freestanding HfO2 membrane with (001) faces and 6 cation layers, derived from the monoclinic P21/c polymorph, p(2×1), clean surfaces, 1 Zr on Hf sites per 53 Å², dopants one cation layer below the surface
functional: r2SCAN+rVV10
remark: not checked against measurements
mean change on doping in the bond vectors of cation layer 1 (counted from the face near the dopants): 0.01 Å
mean change on doping in the bond vectors of cation layer 2 (counted from the face near the dopants): 0.01 Å
mean change on doping in the bond vectors of cation layer 3 (counted from the face near the dopants): 0.01 Å
mean change on doping in the bond vectors of cation layer 4 (counted from the face near the dopants): 0.00 Å
mean change on doping in the bond vectors of cation layer 5 (counted from the face near the dopants): 0.00 Å
mean change on doping in the bond vectors of cation layer 6 (counted from the face near the dopants): 0.00 Å

freestanding HfO2 membrane with (001) faces and 6 cation layers, derived from the monoclinic P21/c polymorph, 2×1 cell, bare faces, 1 lanthanum in place of hafnium and 1 fluorine in place of oxygen per 53 Å² cell, dopants in the second cation layer
functional: r2SCAN+rVV10
remark: not checked against measurements; includes a lasting rearrangement of the host
mean change on doping in the bond vectors of cation layer 1 (counted from the face near the dopants): 0.55 Å
mean change on doping in the bond vectors of cation layer 2 (counted from the face near the dopants): 0.32 Å
mean change on doping in the bond vectors of cation layer 3 (counted from the face near the dopants): 0.12 Å
mean change on doping in the bond vectors of cation layer 4 (counted from the face near the dopants): 0.05 Å
mean change on doping in the bond vectors of cation layer 5 (counted from the face near the dopants): 0.02 Å
mean change on doping in the bond vectors of cation layer 6 (counted from the face near the dopants): 0.01 Å

freestanding ZrO2 membrane with (-111) faces and 6 cation layers, derived from the monoclinic P21/c polymorph, bare, Si_Zr doping, 1 per 44 Å² cell, dopants in the first subsurface cation layer
functional: r2SCAN+rVV10
remark: not checked against measurements
mean change on doping in the bond vectors of cation layer 1 (counted from the face near the dopants): 0.26 Å
mean change on doping in the bond vectors of cation layer 2 (counted from the face near the dopants): 0.38 Å
mean change on doping in the bond vectors of cation layer 3 (counted from the face near the dopants): 0.07 Å
mean change on doping in the bond vectors of cation layer 4 (counted from the face near the dopants): 0.03 Å
mean change on doping in the bond vectors of cation layer 5 (counted from the face near the dopants): 0.01 Å
mean change on doping in the bond vectors of cation layer 6 (counted from the face near the dopants): 0.01 Å

freestanding ZrO2 membrane with (-111) faces and 6 cation layers, derived from the monoclinic P21/c polymorph, with 2 H2O taken up on each face, doped with 1 La for Zr and 1 interstitial H per 44 Å² cell, dopants in the middle layers
functional: r2SCAN+rVV10
remark: not checked against measurements
mean change on doping in the bond vectors of cation layer 1 (counted from the surface, mean of both faces): 0.06 Å
mean change on doping in the bond vectors of cation layer 2 (counted from the surface, mean of both faces): 0.09 Å
mean change on doping in the bond vectors of cation layer 3 (counted from the surface, mean of both faces): 0.18 Å